Calculated properties

splitting of CHCHCH* into C₂H₂* + CH* on the mixed nitrogen/titanium-terminated TiN(100) surface
functional: RPBE//rev-vdW-DF2
E_TS − E_IS, with the adsorbed reactant as initial state: 2.27 eV

the reaction cyclo[C(C(CH)(CH2))CH(O)CHC(C)CHCH]* → cyclo[C(C(C)(CH2))CH(O)CHC(C)CHCH]* + H* on Ru(0001)
functional: r²SCAN+rVV10//rev-vdW-DF2
remark: the same calculation in rev-vdW-DF2 missed its lab check
E_TS − E_IS, with the adsorbed reactant as initial state: 0.40 eV